DFT results

Calculations on interstitial Ru in ZnTe with r2SCAN+rVV10 yield a shortest Ru–Zn separation, defect charge +2 of 2.76 Å, a shortest Ru–Zn separation, defect charge 0 of 2.64 Å and a shortest Ru–Zn separation, defect charge -2 of 2.43 Å.